Relaxed structures from a DFT study of Ge substituting for Rh at the Σ3 (111)[1-10] symmetric tilt grain boundary in CsCl-type RhAl

They can include metastable forms and reference structures, such as a clean host or a free molecule. Learned potentials proposed many of the starting structures, and made any amorphous part.

A periodic cell (64 Al, 1 Ge and 63 Rh atoms), relaxed in r2SCAN:
128
Lattice="11.9142 0 0 0 11.9142 0 0 0 11.9142" pbc="T T T"
Ge 0.003 -0.001 0.006
Al 1.521 1.522 1.516
Al 4.47 1.486 1.482
Al 7.447 1.486 1.481
Al 10.396 1.521 1.516
Al 1.486 4.469 1.481
Al 4.469 4.469 1.485
Al 7.448 4.469 1.485
Al 10.431 4.469 1.482
Al 1.487 7.449 1.482
Al 4.469 7.449 1.485
Al 7.448 7.449 1.485
Al 10.431 7.45 1.482
Al 1.523 10.395 1.518
Al 4.47 10.431 1.482
Al 7.447 10.432 1.482
Al 10.394 10.396 1.517
Rh 0.001 0.001 2.982
Rh 2.985 0.002 2.98
Rh 5.959 0.002 2.977
Rh 8.932 0.002 2.98
Rh 0.002 2.986 2.98
Rh 2.99 2.99 2.985
Rh 5.958 2.98 2.975
Rh 8.927 2.99 2.985
Rh 0.002 5.959 2.977
Rh 2.979 5.959 2.975
Rh 5.959 5.959 2.973
Rh 8.938 5.959 2.975
Rh 0.001 8.931 2.981
Rh 2.99 8.928 2.986
Rh 5.959 8.938 2.975
Rh 8.927 8.928 2.985
Al 1.485 1.486 4.465
Al 4.47 1.489 4.466
Al 7.447 1.489 4.465
Al 10.431 1.486 4.465
Al 1.49 4.469 4.466
Al 4.472 4.471 4.468
Al 7.446 4.471 4.467
Al 10.427 4.469 4.465
Al 1.49 7.449 4.466
Al 4.472 7.446 4.468
Al 7.445 7.446 4.468
Al 10.427 7.449 4.465
Al 1.486 10.432 4.466
Al 4.47 10.429 4.466
Al 7.447 10.429 4.466
Al 10.431 10.432 4.466
Rh 0.001 0.002 5.95
Rh 2.982 0.002 5.954
Rh 5.958 0.002 5.954
Rh 8.935 0.002 5.953
Rh 0.001 2.983 5.954
Rh 2.98 2.98 5.954
Rh 5.958 2.979 5.954
Rh 8.937 2.98 5.954
Rh 0.001 5.959 5.954
Rh 2.978 5.959 5.954
Rh 5.958 5.959 5.954
Rh 8.939 5.959 5.954
Rh 0.001 8.935 5.954
Rh 2.98 8.938 5.954
Rh 5.958 8.939 5.954
Rh 8.937 8.938 5.954
Al 1.486 1.486 7.441
Al 4.469 1.489 7.443
Al 7.447 1.489 7.442
Al 10.431 1.486 7.441
Al 1.489 4.468 7.443
Al 4.471 4.471 7.441
Al 7.446 4.471 7.441
Al 10.427 4.468 7.443
Al 1.49 7.449 7.443
Al 4.471 7.447 7.441
Al 7.446 7.447 7.441
Al 10.427 7.449 7.442
Al 1.486 10.432 7.441
Al 4.469 10.429 7.443
Al 7.448 10.429 7.442
Al 10.431 10.432 7.441
Rh 0.002 0.003 8.917
Rh 2.984 0.002 8.928
Rh 5.958 0.002 8.931
Rh 8.933 0.002 8.928
Rh 0.001 2.985 8.928
Rh 2.989 2.989 8.923
Rh 5.958 2.98 8.933
Rh 8.928 2.989 8.923
Rh 0.001 5.959 8.931
Rh 2.979 5.959 8.933
Rh 5.958 5.959 8.935
Rh 8.938 5.959 8.933
Rh 0.001 8.933 8.927
Rh 2.989 8.929 8.923
Rh 5.958 8.938 8.932
Rh 8.928 8.929 8.923
Al 1.517 1.517 10.394
Al 4.469 1.486 10.426
Al 7.447 1.486 10.426
Al 10.4 1.517 10.394
Al 1.486 4.468 10.426
Al 4.469 4.469 10.422
Al 7.448 4.468 10.422
Al 10.431 4.468 10.426
Al 4.469 7.449 10.422
Al 7.448 7.449 10.422
Al 1.486 7.45 10.426
Al 10.431 7.45 10.427
Al 1.519 10.4 10.392
Al 4.469 10.432 10.426
Al 7.447 10.432 10.426
Al 10.399 10.401 10.393
Rh 2.99 0.001 11.912
Rh 5.958 0.002 11.911
Rh 8.925 0.002 11.911
Rh 0.001 2.991 11.911
Rh 2.985 2.985 11.911
Rh 5.958 2.983 11.911
Rh 8.932 2.986 11.91
Rh 0.001 5.96 11.911
Rh 2.981 5.959 11.911
Rh 5.958 5.959 11.911
Rh 8.936 5.959 11.911
Rh 0.002 8.93 11.912
Rh 2.985 8.932 11.911
Rh 5.958 8.935 11.911
Rh 8.932 8.933 11.911

A periodic cell (56 Al, 1 Ge and 55 Rh atoms), relaxed in r2SCAN with the first 20 atoms held:
112
Lattice="8.4246 0 0 4.2123 7.2959 0 0 0 24.8671" pbc="T T T"
Rh 2.106 1.216 0
Rh 6.318 1.216 0
Rh 4.212 4.864 0
Rh 8.425 4.864 0
Al 0 0 1.223
Al 4.212 0 1.223
Al 2.106 3.648 1.223
Al 6.318 3.648 1.223
Rh 4.212 2.432 1.934
Rh 8.425 2.432 1.934
Rh 6.318 6.08 1.934
Rh 10.531 6.08 1.934
Rh 4.212 2.432 22.933
Rh 8.425 2.432 22.933
Rh 6.318 6.08 22.933
Rh 10.531 6.08 22.933
Al 0 0 23.644
Al 4.212 0 23.644
Al 2.106 3.648 23.644
Al 6.318 3.648 23.644
Al 2.106 1.215 2.703
Al 6.318 1.216 2.703
Al 4.212 4.864 2.703
Al 8.424 4.864 2.7
Rh 4.212 -0.001 3.669
Rh 2.106 3.647 3.669
Rh 6.317 3.647 3.669
Rh 4.212 7.295 3.67
Al 4.212 2.431 4.461
Al 8.424 2.43 4.468
Al 6.317 6.079 4.468
Al 10.531 6.079 4.468
Rh 2.105 1.215 5.345
Rh 6.318 1.215 5.345
Rh 4.212 4.863 5.345
Rh 8.424 4.862 5.335
Al 6.319 3.647 6.198
Al 10.528 3.647 6.199
Al 4.212 7.293 6.201
Al 8.424 7.291 6.198
Rh 4.211 2.43 7.037
Rh 8.424 2.434 7.056
Rh 6.322 6.075 7.056
Rh 10.525 6.075 7.056
Al 2.101 1.21 7.932
Al 6.322 1.21 7.932
Al 4.211 4.865 7.933
Al 8.423 4.861 7.907
Rh 4.211 0.006 8.734
Rh 2.111 3.642 8.736
Rh 6.31 3.642 8.735
Rh 4.212 7.291 8.725
Al 4.211 2.428 9.613
Al 8.423 2.401 9.691
Al 6.292 6.091 9.692
Al 10.554 6.091 9.692
Rh 8.422 4.864 10.409
Rh 2.127 1.226 10.476
Rh 6.296 1.226 10.473
Rh 4.21 4.832 10.482
Al 8.422 0 11.2
Al 6.404 3.693 11.182
Al 10.439 3.695 11.183
Al 8.423 7.201 11.181
Ge 4.205 2.469 12.433
Rh 8.42 2.475 12.433
Rh 6.352 6.064 12.435
Rh 10.49 6.066 12.432
Al 8.422 0 13.667
Al 6.405 3.694 13.684
Al 10.439 3.694 13.684
Al 8.422 7.202 13.685
Rh 2.125 1.226 14.393
Rh 6.294 1.226 14.392
Rh 4.21 4.832 14.385
Rh 8.422 4.864 14.457
Al 8.422 2.401 15.176
Al 6.291 6.091 15.175
Al 10.553 6.091 15.175
Al 4.21 2.428 15.254
Rh 4.21 0.006 16.133
Rh 2.111 3.642 16.131
Rh 6.31 3.642 16.131
Rh 4.21 7.291 16.142
Al 2.1 1.21 16.935
Al 6.321 1.21 16.935
Al 4.211 4.865 16.934
Al 8.423 4.862 16.96
Rh 4.211 2.43 17.83
Rh 8.423 2.435 17.811
Rh 6.322 6.075 17.811
Rh 10.525 6.075 17.811
Al 6.319 3.647 18.668
Al 10.528 3.647 18.668
Al 4.211 7.293 18.666
Al 8.423 7.292 18.669
Rh 2.105 1.215 19.522
Rh 6.318 1.215 19.521
Rh 4.211 4.863 19.522
Rh 8.424 4.862 19.532
Al 4.212 2.431 20.406
Al 8.424 2.43 20.399
Al 6.317 6.079 20.399
Al 10.531 6.079 20.399
Rh 4.212 -0.001 21.198
Rh 2.106 3.647 21.198
Rh 6.317 3.647 21.198
Rh 4.212 7.295 21.197
Al 2.106 1.216 22.164
Al 6.318 1.216 22.164
Al 4.212 4.864 22.164
Al 8.424 4.864 22.166

A periodic cell (56 Al, 1 Ge and 55 Rh atoms), relaxed in r2SCAN with the first 20 atoms held:
112
Lattice="8.4246 0 0 4.2123 7.2959 0 0 0 24.8671" pbc="T T T"
Rh 2.106 1.216 0
Rh 6.318 1.216 0
Rh 4.212 4.864 0
Rh 8.425 4.864 0
Al 0 0 1.223
Al 4.212 0 1.223
Al 2.106 3.648 1.223
Al 6.318 3.648 1.223
Rh 4.212 2.432 1.934
Rh 8.425 2.432 1.934
Rh 6.318 6.08 1.934
Rh 10.531 6.08 1.934
Rh 4.212 2.432 22.933
Rh 8.425 2.432 22.933
Rh 6.318 6.08 22.933
Rh 10.531 6.08 22.933
Al 0 0 23.644
Al 4.212 0 23.644
Al 2.106 3.648 23.644
Al 6.318 3.648 23.644
Al 2.106 1.216 2.713
Al 6.318 1.218 2.706
Al 4.214 4.862 2.707
Al 8.422 4.862 2.706
Rh 0.001 -0.001 3.67
Rh 4.211 -0.001 3.669
Rh 2.106 3.646 3.67
Rh 6.318 3.647 3.667
Al 4.211 2.43 4.477
Al 8.425 2.43 4.476
Al 6.318 6.079 4.477
Al 10.531 6.079 4.46
Rh 6.319 1.225 5.339
Rh 4.222 4.856 5.339
Rh 8.415 4.856 5.339
Rh 2.106 1.214 5.356
Al 2.106 3.645 6.199
Al 6.318 3.645 6.213
Al 4.212 7.293 6.2
Al 8.424 7.293 6.199
Rh 10.531 6.076 7.002
Rh 4.207 2.425 7.063
Rh 8.43 2.425 7.063
Rh 6.318 6.082 7.064
Al 6.319 1.216 7.928
Al 4.216 4.858 7.928
Al 8.421 4.858 7.928
Al 2.106 1.211 8.025
Rh 6.319 3.644 8.744
Rh 10.531 3.66 8.716
Rh 8.44 7.283 8.717
Rh 12.621 7.283 8.717
Al 10.531 6.074 9.629
Al 4.145 2.387 9.711
Al 8.492 2.387 9.712
Al 6.319 6.152 9.712
Rh 6.319 1.226 10.471
Rh 4.226 4.85 10.471
Rh 8.411 4.85 10.471
Al 6.318 3.642 11.199
Al 10.531 3.729 11.152
Al 8.502 7.246 11.152
Al 12.561 7.246 11.153
Ge 2.107 1.209 11.857
Rh 10.531 6.072 12.444
Rh 4.256 2.447 12.507
Rh 8.384 2.449 12.507
Rh 6.319 6.022 12.507
Al 6.319 3.64 13.677
Al 10.531 3.672 13.65
Al 8.454 7.271 13.65
Al 12.609 7.271 13.65
Rh 2.107 1.209 14.367
Rh 6.319 1.207 14.393
Rh 4.211 4.858 14.395
Rh 8.427 4.858 14.395
Al 4.216 2.427 15.182
Al 8.421 2.427 15.182
Al 6.319 6.069 15.182
Al 10.531 6.073 15.177
Rh 2.107 3.632 16.124
Rh 6.319 3.642 16.134
Rh 4.222 7.295 16.123
Rh 8.416 7.295 16.123
Al 6.319 1.207 16.932
Al 4.209 4.86 16.933
Al 8.428 4.86 16.933
Al 2.107 1.211 16.96
Rh 4.215 2.428 17.81
Rh 8.423 2.429 17.81
Rh 6.319 6.073 17.811
Rh 10.531 6.076 17.808
Al 2.107 3.646 18.662
Al 6.319 3.644 18.669
Al 4.212 7.292 18.662
Al 8.426 7.292 18.662
Rh 2.107 1.214 19.524
Rh 6.319 1.214 19.519
Rh 4.213 4.862 19.519
Rh 8.425 4.862 19.519
Al 4.213 2.43 20.398
Al 8.424 2.431 20.398
Al 6.319 6.078 20.398
Al 10.531 6.078 20.397
Rh 2.107 3.647 21.195
Rh 6.319 3.647 21.197
Rh 4.212 7.295 21.195
Rh 8.425 7.294 21.195
Al 2.106 1.216 22.166
Al 6.319 1.216 22.163
Al 4.212 4.863 22.163
Al 8.425 4.864 22.163

A slab (56 Al, 1 Ge and 55 Rh atoms), relaxed in r2SCAN with the first 20 atoms held:
112
Lattice="8.4246 0 0 4.2123 7.2959 0 0 0 36.31" pbc="T T F"
Rh 4.208 2.438 16.63
Rh 8.42 2.438 16.63
Rh 6.314 6.086 16.63
Rh 10.526 6.086 16.63
Al 4.208 0.006 17.323
Al 8.421 0.006 17.323
Al 6.314 3.654 17.323
Al 10.527 3.654 17.323
Rh 2.102 1.222 18.542
Rh 6.314 1.222 18.542
Rh 4.208 4.87 18.542
Rh 8.42 4.87 18.542
Al 4.208 0.006 19.759
Al 8.421 0.006 19.759
Al 6.314 3.654 19.759
Al 10.527 3.654 19.759
Rh 4.208 2.438 20.448
Rh 8.42 2.438 20.448
Rh 6.314 6.086 20.448
Rh 10.526 6.086 20.448
Ge 4.208 4.873 5.991
Rh 8.42 2.434 6.498
Rh 4.208 2.507 6.468
Rh 6.26 6.047 6.47
Rh 10.58 6.047 6.47
Al 4.208 0.006 7.195
Al 8.42 0.052 7.18
Al 6.358 3.626 7.186
Al 10.482 3.626 7.186
Rh 2.135 1.199 8.074
Rh 6.281 1.199 8.074
Rh 8.42 4.908 8.077
Al 8.42 2.436 8.897
Al 4.208 2.514 8.881
Al 6.243 6.043 8.881
Al 10.597 6.043 8.881
Rh 4.208 0.005 9.805
Rh 8.42 0.02 9.807
Rh 6.328 3.643 9.808
Rh 10.513 3.643 9.808
Al 4.208 4.868 10.526
Al 2.106 1.217 10.594
Al 6.31 1.217 10.594
Al 8.42 4.873 10.595
Rh 4.208 2.447 11.488
Rh 8.42 2.437 11.538
Rh 6.305 6.079 11.488
Rh 10.535 6.079 11.488
Al 4.208 0.004 12.315
Al 8.42 0.006 12.325
Al 6.315 3.651 12.326
Al 10.525 3.651 12.326
Rh 2.112 1.215 13.204
Rh 6.304 1.215 13.204
Rh 4.208 4.869 13.195
Rh 8.42 4.88 13.203
Al 4.208 2.438 14.07
Al 8.42 2.437 14.079
Al 6.313 6.084 14.07
Al 10.527 6.084 14.07
Rh 4.208 0.005 14.881
Rh 8.42 0.006 14.878
Rh 6.314 3.653 14.878
Rh 10.526 3.653 14.878
Al 2.103 1.221 15.835
Al 6.313 1.221 15.835
Al 4.208 4.87 15.829
Al 8.42 4.871 15.835
Al 2.102 1.222 21.247
Al 6.314 1.222 21.247
Al 4.208 4.87 21.247
Al 8.42 4.87 21.247
Rh 4.208 0.006 22.202
Rh 8.42 0.006 22.202
Rh 6.314 3.653 22.202
Rh 10.526 3.653 22.202
Al 4.208 2.438 23.013
Al 8.42 2.438 23.013
Al 6.314 6.085 23.013
Al 10.526 6.085 23.013
Rh 2.102 1.222 23.878
Rh 6.314 1.222 23.878
Rh 4.208 4.87 23.878
Rh 8.42 4.87 23.878
Al 4.208 0.006 24.754
Al 8.42 0.006 24.754
Al 6.314 3.654 24.754
Al 10.526 3.654 24.754
Rh 4.208 2.438 25.588
Rh 8.42 2.438 25.588
Rh 6.314 6.086 25.588
Rh 10.526 6.086 25.588
Al 2.102 1.222 26.476
Al 6.314 1.222 26.476
Al 4.208 4.87 26.476
Al 8.42 4.87 26.476
Rh 4.208 0.007 27.26
Rh 8.42 0.007 27.26
Rh 6.314 3.655 27.26
Rh 10.526 3.655 27.26
Al 4.208 2.439 28.317
Al 8.42 2.439 28.317
Al 6.314 6.087 28.317
Al 10.526 6.087 28.317
Rh 2.102 1.223 28.961
Rh 6.314 1.223 28.961
Rh 4.208 4.871 28.96
Rh 8.42 4.871 28.96
Al 4.208 0.006 29.819
Al 8.42 0.006 29.819
Al 6.314 3.654 29.819
Al 10.526 3.654 29.819

A slab (56 Al, 1 Ge and 55 Rh atoms), relaxed in r2SCAN with the first 20 atoms held:
112
Lattice="8.4246 0 0 4.2123 7.2959 0 0 0 36.31" pbc="T T F"
Rh 4.208 2.438 16.63
Rh 8.42 2.438 16.63
Rh 6.314 6.086 16.63
Rh 10.526 6.086 16.63
Al 4.208 0.006 17.323
Al 8.421 0.006 17.323
Al 6.314 3.654 17.323
Al 10.527 3.654 17.323
Rh 2.102 1.222 18.542
Rh 6.314 1.222 18.542
Rh 4.208 4.87 18.542
Rh 8.42 4.87 18.542
Al 4.208 0.006 19.759
Al 8.421 0.006 19.759
Al 6.314 3.654 19.759
Al 10.527 3.654 19.759
Rh 4.208 2.438 20.448
Rh 8.42 2.438 20.448
Rh 6.314 6.086 20.448
Rh 10.526 6.086 20.448
Ge 4.208 2.438 6.246
Rh 8.42 2.425 6.501
Rh 6.308 6.086 6.501
Rh 10.532 6.086 6.502
Al 8.42 0 7.109
Al 6.405 3.702 7.171
Al 10.435 3.702 7.171
Al 8.42 7.194 7.17
Rh 4.208 4.774 8.05
Rh 2.179 1.263 8.05
Rh 6.236 1.263 8.05
Rh 8.42 4.867 8.123
Al 8.42 2.422 8.882
Al 6.301 6.088 8.882
Al 10.539 6.088 8.882
Al 4.208 2.434 8.962
Rh 4.208 0.006 9.801
Rh 8.42 0.003 9.758
Rh 6.312 3.649 9.801
Rh 10.528 3.649 9.801
Al 2.102 1.219 10.589
Al 6.313 1.219 10.589
Al 4.208 4.867 10.588
Al 8.42 4.867 10.608
Rh 4.208 2.436 11.517
Rh 8.42 2.43 11.49
Rh 6.308 6.087 11.489
Rh 10.532 6.087 11.489
Al 4.208 0.003 12.325
Al 8.42 0.004 12.317
Al 6.315 3.652 12.325
Al 10.525 3.652 12.325
Rh 2.099 1.219 13.197
Rh 6.316 1.219 13.197
Rh 4.208 4.871 13.196
Rh 8.42 4.87 13.198
Al 4.208 2.437 14.083
Al 8.42 2.435 14.075
Al 6.312 6.085 14.075
Al 10.528 6.085 14.075
Rh 4.208 0.004 14.876
Rh 8.42 0.005 14.876
Rh 6.315 3.654 14.876
Rh 10.525 3.653 14.876
Al 2.101 1.221 15.836
Al 6.315 1.221 15.836
Al 4.208 4.87 15.835
Al 8.42 4.869 15.839
Al 2.102 1.222 21.247
Al 6.314 1.222 21.247
Al 4.208 4.87 21.247
Al 8.42 4.87 21.247
Rh 4.208 0.006 22.201
Rh 8.42 0.005 22.201
Rh 6.314 3.654 22.201
Rh 10.526 3.653 22.201
Al 4.208 2.438 23.013
Al 8.42 2.438 23.013
Al 6.314 6.086 23.013
Al 10.526 6.086 23.013
Rh 2.102 1.222 23.877
Rh 6.314 1.222 23.877
Rh 4.208 4.87 23.877
Rh 8.42 4.87 23.877
Al 4.208 0.006 24.753
Al 8.42 0.006 24.753
Al 6.314 3.654 24.753
Al 10.526 3.654 24.753
Rh 4.208 2.438 25.587
Rh 8.42 2.438 25.587
Rh 6.314 6.086 25.587
Rh 10.526 6.086 25.587
Al 2.101 1.222 26.475
Al 6.314 1.222 26.475
Al 4.208 4.87 26.475
Al 8.42 4.87 26.475
Rh 4.208 0.007 27.259
Rh 8.42 0.007 27.259
Rh 6.314 3.655 27.259
Rh 10.526 3.655 27.259
Al 4.208 2.439 28.316
Al 8.42 2.439 28.316
Al 6.314 6.087 28.316
Al 10.526 6.087 28.316
Rh 2.102 1.223 28.959
Rh 6.314 1.223 28.959
Rh 4.208 4.871 28.959
Rh 8.42 4.871 28.96
Al 4.208 0.006 29.818
Al 8.42 0.006 29.818
Al 6.314 3.654 29.818
Al 10.526 3.654 29.818

A slab (56 Al, 1 Ge and 55 Rh atoms), relaxed in r2SCAN with the first 20 atoms held:
112
Lattice="8.4246 0 0 4.2123 7.2959 0 0 0 36.31" pbc="T T F"
Rh 4.208 2.438 16.63
Rh 8.42 2.438 16.63
Rh 6.314 6.086 16.63
Rh 10.526 6.086 16.63
Al 4.208 0.006 17.323
Al 8.421 0.006 17.323
Al 6.314 3.654 17.323
Al 10.527 3.654 17.323
Rh 2.102 1.222 18.542
Rh 6.314 1.222 18.542
Rh 4.208 4.87 18.542
Rh 8.42 4.87 18.542
Al 4.208 0.006 19.759
Al 8.421 0.006 19.759
Al 6.314 3.654 19.759
Al 10.527 3.654 19.759
Rh 4.208 2.438 20.448
Rh 8.42 2.438 20.448
Rh 6.314 6.086 20.448
Rh 10.526 6.086 20.448
Ge 2.102 1.218 5.636
Rh 4.117 2.382 6.461
Rh 8.511 2.382 6.461
Rh 10.526 6.081 6.487
Rh 6.314 6.187 6.462
Al 6.314 3.65 7.076
Al 10.526 3.717 7.137
Al 8.478 7.265 7.137
Al 12.574 7.265 7.137
Rh 6.314 1.261 8.062
Rh 4.245 4.846 8.062
Rh 8.383 4.846 8.062
Rh 2.102 1.218 8.151
Al 4.218 2.441 8.897
Al 8.41 2.441 8.897
Al 6.314 6.071 8.899
Al 10.526 6.083 8.871
Rh 4.202 0.008 9.788
Rh 8.426 0.008 9.788
Rh 10.526 3.644 9.787
Rh 6.314 3.652 9.803
Al 6.314 1.22 10.581
Al 4.208 4.868 10.581
Al 8.42 4.868 10.581
Al 2.102 1.219 10.659
Rh 4.21 2.438 11.501
Rh 8.418 2.438 11.501
Rh 6.314 6.082 11.501
Rh 10.526 6.084 11.481
Al 4.211 0.002 12.321
Al 8.417 0.002 12.321
Al 6.314 3.652 12.321
Al 10.526 3.656 12.32
Rh 2.102 1.221 13.212
Rh 6.314 1.219 13.195
Rh 4.205 4.87 13.196
Rh 8.423 4.87 13.196
Al 4.209 2.437 14.077
Al 8.419 2.437 14.077
Al 6.314 6.084 14.077
Al 10.526 6.085 14.073
Rh 4.208 0.005 14.877
Rh 8.42 0.005 14.877
Rh 6.314 3.653 14.875
Rh 10.526 3.654 14.877
Al 2.102 1.222 15.842
Al 6.314 1.22 15.835
Al 4.207 4.87 15.834
Al 8.421 4.87 15.834
Al 2.102 1.222 21.246
Al 6.314 1.224 21.238
Al 4.21 4.869 21.238
Al 8.418 4.869 21.238
Rh 4.206 0.006 22.21
Rh 8.422 0.006 22.21
Rh 6.314 3.653 22.205
Rh 10.526 3.651 22.21
Al 4.206 2.435 23.008
Al 8.422 2.435 23.008
Al 6.314 6.086 23.007
Al 10.526 6.085 22.97
Rh 2.102 1.221 23.898
Rh 6.314 1.229 23.883
Rh 4.215 4.863 23.883
Rh 8.412 4.863 23.883
Al 0.005 0.008 24.761
Al 4.199 0.008 24.761
Al 10.526 3.642 24.762
Al 6.314 3.651 24.751
Rh 10.526 6.084 25.519
Rh 4.197 2.428 25.611
Rh 8.431 2.428 25.611
Rh 6.314 6.095 25.61
Al 6.314 1.226 26.459
Al 4.213 4.862 26.459
Al 8.415 4.862 26.459
Al 2.102 1.219 26.561
Rh 0.017 0.014 27.32
Rh 4.186 0.014 27.32
Rh 2.102 3.625 27.318
Rh 6.314 3.65 27.272
Al 10.526 6.08 27.967
Al 4.178 2.417 28.256
Al 8.45 2.417 28.256
Al 6.314 6.113 28.252
Rh 6.314 1.248 28.991
Rh 4.233 4.852 28.991
Rh 8.395 4.852 28.991
Al 6.314 3.646 29.798
Al 10.526 4.178 29.873
Al 8.879 7.033 29.872
Al 12.173 7.033 29.872

A slab (56 Al and 56 Rh atoms), relaxed in r2SCAN with the first 20 atoms held:
112
Lattice="8.4246 0 0 4.2123 7.2959 0 0 0 36.31" pbc="T T F"
Rh 4.208 2.438 16.63
Rh 8.42 2.438 16.63
Rh 6.314 6.086 16.63
Rh 10.526 6.086 16.63
Al 4.208 0.006 17.323
Al 8.421 0.006 17.323
Al 6.314 3.654 17.323
Al 10.527 3.654 17.323
Rh 2.102 1.222 18.542
Rh 6.314 1.222 18.542
Rh 4.208 4.87 18.542
Rh 8.42 4.87 18.542
Al 4.208 0.006 19.759
Al 8.421 0.006 19.759
Al 6.314 3.654 19.759
Al 10.527 3.654 19.759
Rh 4.208 2.438 20.448
Rh 8.42 2.438 20.448
Rh 6.314 6.086 20.448
Rh 10.526 6.086 20.448
Rh 2.102 1.22 5.487
Rh 4.161 2.411 6.513
Rh 8.467 2.411 6.513
Rh 6.314 6.138 6.514
Rh 10.526 6.084 6.489
Al 4.216 0 7.081
Al 8.412 0 7.081
Al 6.314 3.652 7.06
Al 10.526 3.662 7.082
Rh 2.102 1.219 8.123
Rh 6.314 1.246 8.082
Rh 4.23 4.855 8.083
Rh 8.398 4.855 8.083
Al 4.216 2.441 8.911
Al 8.412 2.441 8.911
Al 6.314 6.074 8.911
Al 10.526 6.084 8.867
Rh 4.201 0.008 9.789
Rh 8.427 0.008 9.789
Rh 10.526 3.644 9.79
Rh 6.314 3.652 9.799
Al 2.102 1.22 10.633
Al 6.314 1.218 10.584
Al 4.206 4.869 10.585
Al 8.422 4.869 10.585
Rh 4.213 2.439 11.506
Rh 8.415 2.439 11.506
Rh 6.314 6.079 11.505
Rh 10.526 6.085 11.481
Al 4.21 0.004 12.316
Al 8.418 0.004 12.316
Al 6.314 3.652 12.32
Al 10.526 3.654 12.316
Rh 2.102 1.221 13.206
Rh 6.314 1.217 13.199
Rh 4.204 4.872 13.199
Rh 8.424 4.872 13.199
Al 4.209 2.437 14.077
Al 8.419 2.437 14.077
Al 6.314 6.084 14.076
Al 10.526 6.085 14.072
Rh 4.208 0.005 14.877
Rh 8.42 0.005 14.877
Rh 6.314 3.654 14.876
Rh 10.526 3.653 14.877
Al 2.102 1.222 15.838
Al 6.314 1.221 15.834
Al 4.207 4.87 15.833
Al 8.421 4.87 15.833
Al 2.102 1.222 21.245
Al 6.314 1.224 21.238
Al 4.21 4.869 21.238
Al 8.418 4.869 21.238
Rh 4.206 0.006 22.21
Rh 8.422 0.006 22.209
Rh 6.314 3.653 22.204
Rh 10.526 3.651 22.21
Al 4.206 2.435 23.008
Al 8.422 2.435 23.008
Al 6.314 6.087 23.007
Al 10.526 6.085 22.97
Rh 2.102 1.221 23.897
Rh 6.314 1.229 23.883
Rh 4.215 4.863 23.882
Rh 8.412 4.863 23.882
Al 0.005 0.008 24.761
Al 4.198 0.008 24.761
Al 10.526 3.642 24.762
Al 6.314 3.651 24.75
Rh 10.526 6.084 25.519
Rh 4.197 2.428 25.611
Rh 8.431 2.428 25.611
Rh 6.314 6.095 25.61
Al 6.314 1.226 26.459
Al 4.213 4.863 26.458
Al 8.414 4.863 26.458
Al 2.102 1.219 26.561
Rh 0.017 0.014 27.319
Rh 4.186 0.014 27.319
Rh 2.102 3.625 27.317
Rh 6.314 3.65 27.271
Al 10.526 6.08 27.967
Al 4.178 2.417 28.255
Al 8.45 2.417 28.255
Al 6.314 6.113 28.252
Rh 6.314 1.248 28.99
Rh 4.232 4.852 28.99
Rh 8.395 4.852 28.99
Al 6.314 3.646 29.797
Al 10.526 4.178 29.873
Al 8.88 7.033 29.872
Al 12.173 7.033 29.872
